DFT results

revPBE+D3(BJ) run on HInO2 (Pmn2_1, no. 31), (100) face, 6.5 Å film finished: ionization energy = 6.62 eV
PBE+D3(BJ) run on Si2N2O (Cmc21), (110) surface, 9.4 Å film finished: ionization energy = 6.68 eV
GGA-PBE run on CdSe (cadmium selenide), (110)-cut slab, about 8 Å thick finished: ionization energy = 4.96 eV
GGA-PBEsol run on TiO2-II (Pbcn), (010) surface, 5.6 Å film finished: ionization energy = 7.36 eV; vs observed: TiO2 (phase not stated): ionisation energy 7.3 eV
PBE0@PBE run on SnSSe (P3m1, no. 156), ultrathin sheet, 1 layer (remark: doubtful) finished: ionization energy = 6.84 eV
GGA-PBE run on ordered In0.5Al0.5Sb (R3m, no. 160), (11-20) face, 6.8 Å film finished: ionization energy = 4.77 eV
WC run on Ga3AlN4 (Cm), (010) surface, 6.4 Å film finished: ionization energy = 5.88 eV
PBE+D3(BJ) run on BiSb3Se3Te3 (Pm, no. 6), ultrathin sheet, 1 layer (remark: doubtful) finished: ionization energy = 5.01 eV
LDA run on BN (boron nitride) (Fmm2, no. 42), ultrathin sheet, 2 layers finished: ionization energy = 6.04 eV
GGA-PBE run on Sr2ZrTiO6 (I4/m), (100) surface, 5.7 Å film finished: ionization energy = 5.39 eV
GGA-PBE run on α-Ga2O3 (R-3c), (0001) surface, 9.0 Å film finished: ionization energy = 6.91 eV
HSE06@PBE run on Ge3Si3P4As2 (Cm, no. 8), ultrathin sheet, 1 layer (remark: doubtful) finished: ionization energy = 5.83 eV